crystal; space group; theory; ΔE_f [eV per atom]
titanium platinum phosphide TiPt5P; P4/mmm; r²SCAN; -0.73